DFT results

| crystal | space group | functional | result |
|---|---|---|---|
| Cu2SiO4 | I-42m, No. 121 | r2SCAN meta-GGA | mass per unit volume 4.56 g/cm3; decomposition energy ΔEd (compound minus competing phases) 110 meV per atom; cohesive energy (E_coh) 5.02 eV/atom |
| DyCo2B2 | I4/mmm, No. 139 | DFT (PBE) | mass per unit volume 8.50 g/cm3; decomposition energy ΔEd (compound minus competing phases) -57 meV per atom; density of states at the Fermi energy 0.31 per eV per atom |
| KFeBO4 | C2 | r2SCAN+U | mass per unit volume 2.76 g/cm3; decomposition energy ΔEd (compound minus competing phases) 87 meV per atom |
| NpAlB4 | Pbam, No. 55 | r2SCAN meta-GGA | mass per unit volume 8.26 g/cm3; decomposition energy ΔEd (compound minus competing phases) 27 meV per atom; cohesive energy (E_coh) 5.92 eV/atom; density of states at the Fermi energy 0.22 per eV per atom |
| NaAgI2 | I41/amd, No. 141 | r2SCAN meta-GGA | mass per unit volume 5.14 g/cm3; cohesive energy (E_coh) 2.48 eV/atom |
| CaRu2Os2B4 | P-4m2, No. 115 | DFT (PBE) | mass per unit volume 10.37 g/cm3; decomposition energy ΔEd (compound minus competing phases) 104 meV per atom; cohesive energy (E_coh) 6.58 eV/atom; density of states at the Fermi energy 0.73 per eV per atom |
| AgMgAlF6 | P42/mmc, No. 131 | r2SCAN meta-GGA | mass per unit volume 4.16 g/cm3; decomposition energy ΔEd (compound minus competing phases) 22 meV per atom; cohesive energy (E_coh) 4.73 eV/atom |
| SrCdSbAs | Pnma, No. 62 | r2SCAN meta-GGA | mass per unit volume 5.97 g/cm3; decomposition energy ΔEd (compound minus competing phases) 43 meV per atom; cohesive energy (E_coh) 2.82 eV/atom; density of states at the Fermi energy 0.045 per eV per atom |